tetragonal AlInAs2(112) [zincblende (110)] with a cubic indium antimonide (110) overlayer by r2SCAN+rVV10 with HSE06 band edges -> valence band offset of the film with respect to the substrate 0.420 eV, conduction band offset of the film with respect to the substrate -0.890 eV